Within r2SCAN ΔSCF on r2SCAN+rVV10 geometries, a surface Ru atom (bonded to 9 Ru, and to I and Hf of the adsorbate; 1.1 Å below the adsorbate-free surface's top heavy atom; one of 2 alike) beside intact adsorbed HfI4 on Ru(0001), with a quarter layer of O in hcp hollows (2×2) (coverage 0.99 per nm²) (remark: its lab check passed, but had no case like this; partly dissociated, with a bond stretched by over 18%; a bond of the surface opens) is found to have a Ru 3d5/2 core-level binding energy relative to EF (calibrated against one experimental peak) of 279.71 eV, a Ru 3d5/2 BE shift from the substrate signal of -0.28 eV, a Ru 3d5/2 initial-state shift vs. the substrate line of -0.25 eV and a final-state contribution to the Ru 3d5/2 core-level shift relative to the substrate peak of -0.03 eV.